Simulation summary

| formula | space group | theory | formation energy [eV/atom] | measured |
|---|---|---|---|---|
| Hf₂Lu₂O₇ | P1 | HSE06 | -3.65 | - |
| orpiment (As2S3) | P21/c | r2SCAN | -0.17 | formation enthalpy = -22.156 kcal/mol, or -0.19216 eV/atom (orpiment, 298 K) |
| BaHf₂N₅V | Immm | r2SCAN | -1.39 | - |
| CsSn | I4₁/a | r2SCAN | -0.36 | - |
| As₃Mn₄ | I4̄m2 | r2SCAN | -0.39 | - |
| CrS | P4/nmm | r2SCAN | -0.70 | CrS (phase not stated): formation enthalpy = -155.64 kJ/mol (298 K) |
| Cu₂MoS₄ | I4̄2m | PBE | -0.47 | - |
| PdRhY₂ | Fm3̄m | r2SCAN | -0.88 | - |